Computed values

TiNbAs (Pnma); r2SCAN+DMFT at 600 K with a fixed double counting, paramagnetic; DMFT-calculated electronic gap of the paramagnet 0.0 eV; m*/m_DFT from DMFT 1.15; DMFT electronic specific heat coefficient per formula unit 4.4 mJ/(mol K²); largest DMFT instantaneous local moment m_inst along the spin quantisation axis 1.69 μ_B; DMFT long-time local moment along one axis in the paramagnetic state, maximum over sites 0.10 μ_B
CuAl2-type Ta₂Ni; r2SCAN+DMFT at 600 K with a fixed double counting, paramagnetic; DMFT-calculated electronic gap of the paramagnet 0.0 eV; m*/m_DFT from DMFT 1.04; DMFT electronic specific heat coefficient per formula unit 7.1 mJ/(mol K²); largest DMFT instantaneous local moment m_inst along the spin quantisation axis 1.06 μ_B; DMFT long-time local moment along one axis in the paramagnetic state, maximum over sites 0.04 μ_B [observed: band gap = 0 eV (C16, a metal, no gap)]
Al5 Co2 (P6₃/mmc); r2SCAN+DMFT at 600 K with a fixed double counting, paramagnetic; DMFT-calculated electronic gap of the paramagnet 0.0 eV; m*/m_DFT from DMFT 1.16; largest DMFT instantaneous local moment m_inst along the spin quantisation axis 1.28 μ_B; DMFT long-time local moment along one axis in the paramagnetic state, maximum over sites 0.04 μ_B
MgCu2-type YNi₂, double counting: fixed, bands: pbesol, kelvin: 600; PBEsol+DMFT at 600 K with a fixed double counting, paramagnetic; DMFT-calculated electronic gap of the paramagnet 0.0 eV; m*/m_DFT from DMFT 1.22; DMFT electronic specific heat coefficient per formula unit 3.1 mJ/(mol K²); DMFT long-time local moment along one axis in the paramagnetic state, maximum over sites 0.04 μ_B; largest DMFT instantaneous local moment m_inst along the spin quantisation axis 1.02 μ_B
Co1 Cu1 Ge2 Mn1 (Pmma), u: 6.6, j: 0.84, double counting: fixed, bands: pbesol, kelvin: 600; PBEsol+DMFT at 600 K with U = 6.6 eV, J = 0.84 eV and a fixed double counting, paramagnetic; DMFT-calculated electronic gap of the paramagnet 0.0 eV; DMFT long-time local moment along one axis in the paramagnetic state, maximum over sites 2.43 μ_B; largest DMFT instantaneous local moment m_inst along the spin quantisation axis 2.916 μ_B
C2 Ga1 Nb4 (Cmcm); PBEsol+DMFT at 600 K with a fixed double counting, paramagnetic; DMFT-calculated electronic gap of the paramagnet 0.0 eV; m*/m_DFT from DMFT 1.08; DMFT electronic specific heat coefficient per formula unit 8.1 mJ/(mol K²); largest DMFT instantaneous local moment m_inst along the spin quantisation axis 1.69 μ_B; DMFT long-time local moment along one axis in the paramagnetic state, maximum over sites 0.09 μ_B
B1 Co2 Gd1 Ni2 (Cmm2); PBEsol+DMFT at 600 K with a fixed double counting, paramagnetic; DMFT-calculated electronic gap of the paramagnet 0.0 eV; m*/m_DFT from DMFT 1.57; DMFT electronic specific heat coefficient per formula unit 25.8 mJ/(mol K²); largest DMFT instantaneous local moment m_inst along the spin quantisation axis 1.48 μ_B; DMFT long-time local moment along one axis in the paramagnetic state, maximum over sites 0.36 μ_B
ScFeGe (P-62m); PBEsol+DMFT at 600 K with a fixed double counting, paramagnetic; DMFT-calculated electronic gap of the paramagnet 0.0 eV; m*/m_DFT from DMFT 2.62; DMFT electronic specific heat coefficient per formula unit 32.3 mJ/(mol K²); largest DMFT instantaneous local moment m_inst along the spin quantisation axis 2.17 μ_B; DMFT persistent local moment 1.41 μ_B